Q: What does r2SCAN give for cubic rhenium mononitride (ReN) (space group Pm$\bar{3}$m) (remark: with spin-orbit coupling)?
A: The energy relative to competing phases is 40 meV per atom.

Q: What does r²SCAN+U give for Cu9Ta10F60 (space group P-1)?
A: The energy relative to competing phases is 22 meV per atom and the density of states at the Fermi level is 0.14 per eV per atom.

Q: What does r²SCAN+rVV10 give for rhombohedral Ga$_2$ScNiS$_5$ (space group R3m)?
A: The energy relative to competing phases is 53 meV per atom, the atomization energy per atom is 4.49 eV/atom and the density of states at the Fermi level is 0.18 per eV per atom.

Task: estimate the r²SCAN+U result for triclinic Fe$_{22}$Ni$_7$O$_{40}$ (space group P$\bar{1}$).
Answer: energy relative to competing phases 11 meV per atom

Q: What does r²SCAN+rVV10 give for K2NiC25N(PF6)F4 (space group P1)?
A: The energy relative to competing phases is 89 meV per atom.

Task: estimate the r2SCAN result for Be2GaAl5Si2N10 (space group P21).
Answer: energy relative to competing phases 30 meV per atom

Q: What does r²SCAN+rVV10 give for orthorhombic TaAgSb$_2$S$_6$ (space group Pmc2$_1$)?
A: The energy relative to competing phases is 43 meV per atom.

Q: What does r²SCAN+U give for Ti6VTc3O20 (space group I41md)?
A: The energy relative to competing phases is 13 meV per atom.

Task: estimate the r²SCAN+U result for monoclinic InFeZnO$_4$ (space group P2$_1$/c).
Answer: energy relative to competing phases 10 meV per atom

Task: estimate the r2SCAN result for triclinic ReSi$_{18}$N$_{30}$H$_{11}$ (space group P1).
Answer: energy relative to competing phases 77 meV per atom

Task: estimate the r²SCAN+U result for FeRu(BO3)2 (space group R-3).
Answer: energy relative to competing phases 45 meV per atom

Task: estimate the r2SCAN result for trigonal GaZnN$_2$ (space group P3m1).
Answer: energy relative to competing phases 39 meV per atom

Q: What does r2SCAN give for rhombohedral AlGaPt (space group R$\bar{3}$m)?
A: The energy relative to competing phases is 5 meV per atom and the atomization energy per atom is 4.84 eV/atom.

Task: estimate the r²SCAN+U result for monoclinic V$_3$ScMn$_2$Mg$_8$LiO$_{15}$ (space group Cm).
Answer: energy relative to competing phases 39 meV per atom

Task: estimate the r2SCAN result for V2GaSn (space group Cmmm).
Answer: energy relative to competing phases 112 meV per atom, atomization energy per atom 3.96 eV/atom and density of states at the Fermi level 0.71 per eV per atom

Q: What does r²SCAN+rVV10 give for monoclinic MgSc$_2$GeP$_4$ (space group Pm)?
A: The energy relative to competing phases is 65 meV per atom and the density of states at the Fermi level is 0.07 per eV per atom.

Task: estimate the r²SCAN+rVV10 result for orthorhombic HgAu$_2$As$_2$ (space group Cmcm).
Answer: energy relative to competing phases 25 meV per atom

Task: estimate the r²SCAN+rVV10 result for monoclinic SnRh$_2$ZnO$_6$ (space group Cm).
Answer: energy relative to competing phases 43 meV per atom, atomization energy per atom 4.76 eV/atom and density of states at the Fermi level 0.04 per eV per atom

Q: What does r2SCAN give for monoclinic NbTi$_2$NiN$_5$ (space group C2/m)?
A: The energy relative to competing phases is 91 meV per atom and the density of states at the Fermi level is 0.03 per eV per atom.

Q: What does r2SCAN give for orthorhombic manganese(II) orthosilicate (Mn$_2$SiO$_4$) (space group Fddd)?
A: The energy relative to competing phases is 10 meV per atom.

Task: estimate the r²SCAN+rVV10 result for K3Mn5Al2TiO16 (space group P1).
Answer: energy relative to competing phases 39 meV per atom

Q: What does r2SCAN give for orthorhombic TiAlScO$_5$ (space group Pnma)?
A: The energy relative to competing phases is -1 meV per atom and the atomization energy per atom is 6.80 eV/atom.

Task: estimate the r²SCAN+rVV10 result for tetragonal Mn$_2$Bi$_2$O$_3$S$_2$ (space group I$\bar{4}$m2) (remark: with spin-orbit coupling).
Answer: energy relative to competing phases 115 meV per atom

Task: estimate the r²SCAN+U result for Ag3NiNbO5 (space group P-1).
Answer: energy relative to competing phases 10 meV per atom